am-InGaZnO$_4$, O atom (of a hydroxyl; neighbours Ga at 1.87 Å (which has 5 O), In at 2.10 Å (6 O); H at 0.995 Å; 1.0 Å from the defect) at interstitial H (charge +1; as a hydroxyl; nearest metals Ga at 2.3 Å, In at 2.6 Å, Ga at 2.6 Å, Zn at 2.7 Å and Ga at 2.9 Å), broadening of 1 eV, energy axis shifted so the ZnO peak matches experiment / LAK with a full core hole on r2SCAN geometries (remark: such values missed their lab check; a learned potential made the glass) / E$_{onset}$ (O K-edge, σ = 0.25 Mb) 533.94 eV / centre of gravity of the oxygen K-edge X-ray absorption spectrum over 528–548 eV 539.58 eV / photon energy at the only peak of the oxygen K-edge X-ray absorption spectrum 538.5 eV